Computed values

VRuPtAu (Pmmm) | SevenNet-l3i5 (machine-learned potential) | highest zone-centre vibration of the computed cell: 221.6 cm⁻¹
AgCuAl2Se4 (I-42m) | DFT-HSE06 | calculated smallest direct gap: 1.783 eV | hole mass (harmonic mean over directions): 0.425 m_e